With HSE06 + one-dimensional multiphonon theory, we obtain for a N interstitial in BN (boron nitride) (space group F4̄3m, No. 216) (spin state with total moment 2 μB for defect charge +1 and 1 μB for defect charge 0) (remark: such values missed their lab check badly, and real capture can be far faster) a direct multiphonon-emission cross section for valence-band hole capture at 300 K, q = 0 of 1.9e-17 cm², a direct multiphonon-emission cross section for valence-band hole capture at 150 K, q = 0 of 2.5e-17 cm², a direct multiphonon-emission cross section for valence-band hole capture at 450 K, q = 0 of 1.9e-17 cm², a hole capture coefficient C_p at 300 K by direct multiphonon capture, initial charge state 0 of 2.2e-10 cm³/s and a thermal activation energy of σ_p near 300 K, hole capture by the defect in charge state 0 of 0.00 eV.